Simulation summary

At the r2SCAN with spin–orbit coupling level, Na6W6O19(SeO3)2 (space group C2, monoclinic) shows a spin-splitting energy ΔE (VB) of 3 meV and a spin-orbit-induced spin splitting in the conduction band of 6 meV.